Computed values

Crystal & System & Method & Equilibrium length of the newly formed C-Ga bond in the optimized product structure [angstrom] \\
\hline
(01-12) GaF3 at the fivefold site & ligand transfer F* + Ga(CH3)3 → CH3* + GaF(CH3)2, which hands CH3 to a top Ga atom (originally bonded to 5 F), lateral cell area of 2.01 nm² & r²SCAN+rVV10 & 1.94 \\